DFT results

According to DFT-r2SCAN, CaFeSi3 (space group I4mm, tetragonal) has a mean local plus induced spin moment per Fe atom of 0.76 μ_B.
At the r²SCAN+U+rVV10 level, CaFe2Br8 (space group C2/m) shows a mean local plus induced spin moment per Fe atom of 5 μ_B.
At the DFT-r2SCAN level, Ag2VF8 (space group C2/m, monoclinic) shows a mean local plus induced spin moment per Ag atom of 0.50 μ_B.
According to r²SCAN+U, CuTa2O6 (space group P-1, triclinic) has a mean local plus induced spin moment per Cu atom of 1 μ_B.
At the DFT-r2SCAN level, YCo4Sn4Ge2 (space group I-42m) shows a mean local plus induced spin moment per Co atom of 0.34 μ_B.
According to DFT-r2SCAN, BaFe2Ga9 (space group P6/mmm, hexagonal) (remark: With all its spins parallel, the crystal lies 96 meV per spin above this order in r2SCAN, which is far more than in the model. So its spins don't follow the model, and none of these values can be relied on) has a mean local plus induced spin moment per Fe atom of 1.01 μ_B.
According to DFT-r2SCAN, Cr4SiSe8 (space group F-43m) has a mean local plus induced spin moment per Cr atom of 3 μ_B.
According to r²SCAN+U, SrVSi2O7 (space group Cmcm, orthorhombic) has a mean local plus induced spin moment per V atom of 1 μ_B.
According to DFT-r2SCAN, TiMnGe (space group P-62m, hexagonal) has a mean local plus induced spin moment per Mn atom of 2.58 μ_B.
According to r²SCAN+U, Na2CuMnCl6 (space group P1, triclinic) has a mean local plus induced spin moment per Cu atom of 1 μ_B and a mean local plus induced spin moment per Mn atom of 5 μ_B.
At the r²SCAN+U level, BaCu(SeO4)2 (space group P-1, triclinic) shows a mean local plus induced spin moment per Cu atom of 1 μ_B.
According to DFT-r2SCAN, TaCoPd (space group Cmcm, orthorhombic) has a mean local plus induced spin moment per Co atom of 0.92 μ_B.
According to DFT-r2SCAN, CuVS2 (space group P63/mmc, hexagonal) (remark: With all its spins parallel, the crystal lies 31 meV per spin above this order in r2SCAN, which is far less than in the model. So its spins don't follow the model, and none of these values can be relied on) has a mean local plus induced spin moment per V atom of 0.67 μ_B.
According to r²SCAN+U, Na2BaCuV2O8 (space group C2/c, monoclinic) has a mean local plus induced spin moment per Cu atom of 1 μ_B.
According to r²SCAN+U, EuIn (space group P4/mmm) has a mean local plus induced spin moment per Eu atom of 7.21 μ_B.
According to DFT-r2SCAN, Sr3Fe2TiO9 (space group P4/mmm, tetragonal) has a mean local plus induced spin moment per Fe atom of 3.97 μ_B.